Computed values

ScBi₂AlO₆ [R3] (biaxially strained by +1% in the (0001) plane) was studied in SCAN, where its volume equals 12.5 Å³ per atom.
ordered In₀.₂₅Ga₀.₇₅Sb [R3m] (under 4 GPa pressure) was studied in vdW-DF-C09, where its calculated band gap equals 0.00 eV. Measurements on In0.25Ga0.75Sb (alloy, F-43m) at ambient pressure find a band gap of 0.5 eV (polycrystal, 300 K, electrical and optical).
TiTaO4 [P-4m2] was studied in PBEsol, where its density of states within about 0.2 eV of the Fermi level equals 0.736 states/eV per atom, its spin polarisation near the Fermi level equals 81.32 % and its largest spin moment on one atom equals 0.522 μB.
tetrataenite (FeNi) (biaxially strained by +2% in the (001) plane) was studied in PBEsol, where its lattice constant a equals 2.516 Å, its lattice constant c equals 3.464 Å, its density equals 8.672 g/cm³, its mean distance to the nearest neighbour equals 2.483 Å, its shortest distance from Fe to its first shell of neighbours equals 2.483 Å and its longest distance from Fe to its first shell of neighbours equals 2.516 Å. Experiment gives unstrained FeNi (tetrataenite, P4/mmm) a density of 8.28 g/cm³. Experiment gives unstrained FeNi (tetrataenite, tetraauricupride type, P4/mmm) a = 2.533, c = 3.582 Å (primitive tetragonal cell, Z=1).